Within DD-RSH-CAM, a nitrogen-on-oxygen substitution in rutile GeO2 (remark: this method missed its lab check on levels) is found to have a PL FWHM (300 K, hole capture, initial charge -1) of 0.75 eV.
A silver-on-gallium substitution in ZnInGaO4 (R3m, no. 160) was studied in HSE06, where its PL FWHM (300 K, hole capture, initial charge -1) equals 0.60 eV.
A silver-on-zinc substitution in wurtzite ZnO was studied in HSE06, where its photoluminescence linewidth at room temperature for recombination of a conduction-band electron with the defect in charge state 0 equals 0.57 eV.
Within DD-RSH-CAM, F on Si's site in diamond cubic Si (Fd-3m) is found to have a photoluminescence linewidth at room temperature for recombination of a conduction-band electron with the defect in charge state +1 of 0.19 eV.
Chromium in an interstitial position in tetragonal PbTiO3 (P4mm, no. 99) was studied in HSE06 (remark: a lower state may be missing; a less sure level; this method missed its lab check on levels), where its photoluminescence linewidth at room temperature for recombination of a conduction-band electron with the defect in charge state +3 equals 0.49 eV.
A lanthanum-on-boron substitution in c-BN was studied in DD-RSH-CAM (remark: not converged with the cell's size), where its photoluminescence linewidth at room temperature for recombination of a conduction-band electron with the defect in charge state +1 equals 0.60 eV.
A chlorine-on-fluorine substitution in rutile MgF2 was studied in DD-RSH-CAM (remark: a charge may not be stable), where its photoluminescence linewidth at room temperature for recombination of a conduction-band electron with the defect in charge state +1 equals 0.80 eV.
Within DD-RSH-CAM, a bismuth-on-gallium substitution in GaAl7N8 (Cm, no. 8) (alloy with an ordered atomic arrangement) is found to have a PL FWHM (300 K, hole capture, initial charge 0) of 0.57 eV.
A hafnium-on-lithium substitution in trigonal LiNbO3 was studied in DD-RSH-CAM, where its PL FWHM (300 K, hole capture, initial charge +2) equals 0.65 eV.
Within HSE06, a lanthanum-on-silicon substitution in 3C-SiC (remark: not checked against measurements) is found to have a PL FWHM (300 K, hole capture, initial charge -1) of 0.45 eV.
A fluorine-on-oxygen substitution in Dy2O3 (Ia-3, no. 206) was studied in DD-RSH-CAM (remark: a lower state may be missing; this method missed its lab check on levels), where its PL FWHM (300 K, hole capture, initial charge 0) equals 0.68 eV.
An arsenic-on-germanium substitution in cristobalite-like GeSe2 (I-42d, no. 122) was studied in HSE06 (remark: a charge may not be stable; this method missed its lab check on levels), where its PL FWHM (300 K, hole capture, initial charge -1) equals 0.37 eV.
Within HSE06, lithium in an interstitial position in bixbyite Sc2O3 (remark: a lower state may be missing; the carriers may be the host's own; this method missed its lab check on levels) is found to have a PL FWHM (300 K, hole capture, initial charge 0) of 0.70 eV.
A copper-on-gallium substitution in wurtzite GaN was studied in HSE06 (remark: this method missed its lab check on levels), where its photoluminescence linewidth at room temperature for recombination of a conduction-band electron with the defect in charge state 0 equals 0.43 eV.
A tin-on-phosphorus substitution in zinc blende GaP was studied in HSE06 (remark: not checked against measurements), where its photoluminescence linewidth at room temperature for recombination of a conduction-band electron with the defect in charge state 0 equals 0.30 eV.
Within DD-RSH-CAM, a rhodium-on-gallium substitution in CuAu-ordered GaAlAs2 (alloy with an ordered atomic arrangement) is found to have a photoluminescence linewidth at room temperature for recombination of a conduction-band electron with the defect in charge state 0 of 0.23 eV.